Computed values

triclinic PbCsSe<sub>3</sub> [P-1] was studied in GGA-PBEsol, where its volume per atom equals 36 Å3/atom.
rhombohedral BiK<sub>2</sub>LiBr<sub>6</sub> [R-3] (in the LiK<sub>2</sub>BiCl<sub>6</sub> lattice) was studied in r²SCAN (remark: without LO-TO splitting), where its ω<sub>max</sub>(Γ) equals 306 1/cm.